First-principles data

When thermal atomic layer deposition of Mo on the (110) face of molybdenum by alternating exposures to bis(η6-toluene)molybdenum(0) and HCOOH (doses: 10 Pa for 2 s then 100 Pa for 10 s, with 5 s purges) is calculated with a mean-field microkinetic model on RPBE//rev-vdW-DF2 (worse than guessing on published processes) (remark: this model missed its lab check; the model has no sink for the precursor's carbon, so any that stays limits growth; saturation is unsure, as dense layers rebuild the surface; no growth of Mo, with solid Mo4O11 favoured; that may be false, as this functional puts deposition too far uphill), the net Mo growth per cycle (100 °C) is 0.00 atoms/nm² and the net Mo growth per cycle (300 °C) is 0.00 atoms/nm².